{"compound": "manganese aluminum (MnAl)", "space_group": "Pm-3m", "system": "(110) surface plane, 14.4 Å thick", "method": "HSE06", "electronic density of states near the Fermi level (within about 0.2 eV) [states/eV per atom]": 0.308, "spin polarisation in the vicinity of the Fermi level [%]": -42.13, "maximum site-projected spin moment [μB]": 4.156}
{"compound": "SrCa2Al", "system": "film, in (110) orientation,, around 8 Å in thickness, indices relative to the ordered structure's axes", "method": "HSE06", "electronic density of states near the Fermi level (within about 0.2 eV) [states/eV per atom]": 0.707}
{"compound": "hafnium ditelluride (HfTe2)", "space_group": "R-3m", "system": "isolated sheet, N = 3 layers", "method": "r2SCAN+D3(BJ)", "electronic density of states near the Fermi level (within about 0.2 eV) [states/eV per atom]": 0.171}
{"compound": "WB", "system": "(100) film, about 10 Å thick, with Fe for the outermost W", "method": "HSE06", "electronic density of states near the Fermi level (within about 0.2 eV) [states/eV per atom]": 0.257, "spin polarisation in the vicinity of the Fermi level [%]": -5.52, "maximum site-projected spin moment [μB]": 2.796}
{"compound": "NbW3Mo2", "space_group": "Imma", "system": "(110) surface, 8.1 Å film", "method": "rev-vdW-DF2", "electronic density of states near the Fermi level (within about 0.2 eV) [states/eV per atom]": 0.783}
{"compound": "Ba2LuWO6", "space_group": "Fm-3m", "method": "PBEsol", "electronic density of states near the Fermi level (within about 0.2 eV) [states/eV per atom]": 0.276, "Voigt–Reuss–Hill shear modulus [GPa]": 86.42, "VRH Young's modulus [GPa]": 219.7, "elastic constant C11 [GPa]": 321.6, "elastic constant C12 [GPa]": 78.93, "elastic constant C44 [GPa]": 68.67}
{"compound": "Ca2Zn3", "space_group": "Immm", "system": "(100) surface plane, 4.4 Å thick", "method": "HSE06", "remark": "doubtful", "electronic density of states near the Fermi level (within about 0.2 eV) [states/eV per atom]": 0.791}
{"compound": "Ti3Mo2", "space_group": "R-3m", "system": "(0001) surface, 13.7 Å film", "method": "r2SCAN+SOC", "electronic density of states near the Fermi level (within about 0.2 eV) [states/eV per atom]": 1.174}